Computed values

crystal, space group, system, method, result
trigonal C2 Ga2 Mn1 V3, P3m1, "titanium at the manganese position, 1 in every 4 substituted", DFT-r2SCAN, lattice constant a 2.924 Å; lattice constant c 12.79 Å; mean distance from the doped site to its 3 nearest neighbours 2.068 Å; change in volume per atom 0.893 %
hexagonal Ni1 P1 V1, P-62m, "silver at the nickel position, 1 in every 9 substituted", DFT-r2SCAN, lattice constant a 5.875 Å; lattice constant c 3.563 Å; mean distance from the doped site to its 12 nearest neighbours 2.614 Å; change in volume per atom 2.862 %